GeNa$_3$P$_3$Sn$_2$ (P31m)
functional: HSE06 hybrid DFT
calculated minimum direct band gap: 1.52 eV

OsIrSiP7 (P1), (-121) surface
functional: r2SCAN meta-GGA
γ$_{surf}$: 1.4 J/m²

Mg$_4$S$_5$Zn (P2/m)
functional: r2SCAN+rVV10
magnetic moment per atom: 0.0 μB/atom

Ca$_2$Hf$_6$LaN$_9$ (P$\bar{3}$1m), (2$\bar{1}$$\bar{1}$2) slab
functional: r2SCAN meta-GGA
electron work function: 1.6 eV